With r2SCAN+rVV10, we obtain for MgHgO2 (R-3m, #166) an enthalpy of formation of -1.7 eV atom⁻¹.
Calculations on FeOsO4 (P21212) with r2SCAN+U yield an enthalpy of formation of -1.4 eV atom⁻¹.
With DFT (r2SCAN), we obtain for SrRuO5 (P21/c, #14) an enthalpy of formation of -1.5 eV atom⁻¹.
With DFT (r2SCAN), we obtain for Ba2Ge (Pnma) an enthalpy of formation of -0.6 eV atom⁻¹.
Calculations on CuAlS2 (C222) with DFT (r2SCAN) yield an enthalpy of formation of -0.9 eV atom⁻¹.
With DFT (r2SCAN), we obtain for Mn2SnGe (Imm2, #44) an enthalpy of formation of -0.1 eV atom⁻¹.
With r2SCANh, we obtain for PbTa4O11 (P2/c, #13) an enthalpy of formation of -2.9 eV atom⁻¹.
Calculations on Ga2SnO3 (P21, #4) with r2SCAN+rVV10 yield an enthalpy of formation of -1.7 eV atom⁻¹.
With DFT (r2SCAN), we obtain for Zn2N (R-3m) an enthalpy of formation of 0.1 eV atom⁻¹.
Calculations on CaSn(CO3)2 (P21/c, #14) with DFT (r2SCAN) yield an enthalpy of formation of -1.9 eV atom⁻¹.
Calculations on WIr3Si4 (P21/m) with DFT (r2SCAN) yield an enthalpy of formation of -0.6 eV atom⁻¹.
With DFT (r2SCAN), we obtain for Cs2C2 (P-62m, #189) an enthalpy of formation of 0.2 eV atom⁻¹.
Calculations on Cu2HgBeO5 (P21/c) with r2SCAN+rVV10 yield an enthalpy of formation of -1.1 eV atom⁻¹.
Calculations on ScMoN2 (P63mc, #186) with DFT (r2SCAN) yield an enthalpy of formation of -1.3 eV atom⁻¹.
Calculations on RePdP2 (P-3m1) with r2SCAN+rVV10 yield an enthalpy of formation of -0.1 eV atom⁻¹.
Calculations on Ga5C (P-1) with DFT (r2SCAN) yield an enthalpy of formation of 0.1 eV atom⁻¹.